First-principles data

## adlayer of atomic Cu on Al/Cu-terminated η2-CuAl(001) (axes b < c < a), periodic surface cell of 1.23 square nanometres
r²SCAN+rVV10//rev-vdW-DF2 results
remark: not checked against measurements; lies above a mixture of thinner and denser layers in rev-vdW-DF2
mean formation energy per adsorbate (2.4 per nm², against Cu(s)): 0.27 eV
mean formation energy per adsorbate (4.1 per nm², against Cu(s)): 0.20 eV
mean formation energy per adsorbate (10.6 per nm², against Cu(s)): 0.15 eV
mean formation energy per adsorbate (12.2 per nm², against Cu(s)): 0.16 eV
mean formation energy per adsorbate (14.6 per nm², against Cu(s)): 0.16 eV
mean formation energy per adsorbate (16.2 per nm², against Cu(s)): 0.17 eV

## ethylcyclopentadienyl (EtCp) adlayer on Rh(100), periodic surface cell of 1.82 square nanometres
RPBE//rev-vdW-DF2 results
remark: not checked against measurements; a forced packing, past saturation
mean formation energy per adsorbate (3.9 per nm², against CH4(g) and H2(g)): 8.33 eV

## an adlayer of C2H5 on Al-terminated D023-ZrAl3(110), 1.47 nm² cell
RPBE//rev-vdW-DF2 results
remark: not checked against measurements; the surface itself rearranges
mean formation energy per adsorbate (8.2 per nm², against CH4(g) and H2(g)): 2.28 eV

## adlayer of acac on Al/Cu-terminated θ-CuAl2(101), 1.88 nm² cell, acac: acetylacetonate
RPBE//rev-vdW-DF2 results
remark: not checked against measurements; at best metastable in rev-vdW-DF2; lies above a mixture of thinner and denser layers in rev-vdW-DF2
mean formation energy per adsorbate (2.7 per nm², against CH4(g), H2O(g) and H2(g)): 5.60 eV

## adlayer of NiCp on Al-terminated Ni2Al3(10-11), periodic surface cell of 1.93 square nanometres
optB88-vdW//rev-vdW-DF2 results
remark: not checked against measurements
mean formation energy per adsorbate (3.6 per nm², against Ni(s), CH4(g) and H2(g)): 4.00 eV
mean formation energy per adsorbate (4.7 per nm², against Ni(s), CH4(g) and H2(g)): 4.61 eV

## adlayer of dmap on Al-terminated NiAl(100), 1.0 nm² cell, dmap: 1-dimethylamino-2-propoxide
optB88-vdW//rev-vdW-DF2 results
remark: not checked against measurements
mean formation energy per adsorbate (1.0 per nm², against CH4(g), H2O(g), NH3(g) and H2(g)): 1.62 eV
mean formation energy per adsorbate (2.0 per nm², against CH4(g), H2O(g), NH3(g) and H2(g)): 1.78 eV
mean formation energy per adsorbate (3.0 per nm², against CH4(g), H2O(g), NH3(g) and H2(g)): 2.14 eV
mean formation energy per adsorbate (4.0 per nm², against CH4(g), H2O(g), NH3(g) and H2(g)): 2.27 eV

## adsorbed SiF on the (100) surface of iridium, periodic surface cell of 1.19 square nanometres
RPBE//rev-vdW-DF2 results
mean formation energy per adsorbate (0.8 per nm², against HF(g), SiH4(g) and H2(g)): -3.66 eV
mean formation energy per adsorbate (5.0 per nm², against HF(g), SiH4(g) and H2(g)): -3.71 eV
mean formation energy per adsorbate (7.6 per nm², against HF(g), SiH4(g) and H2(g)): -3.54 eV
mean formation energy per adsorbate (8.4 per nm², against HF(g), SiH4(g) and H2(g)): -3.37 eV
mean formation energy per adsorbate (10.1 per nm², against HF(g), SiH4(g) and H2(g)): -3.08 eV
mean formation energy per adsorbate (10.9 per nm², against HF(g), SiH4(g) and H2(g)): -2.87 eV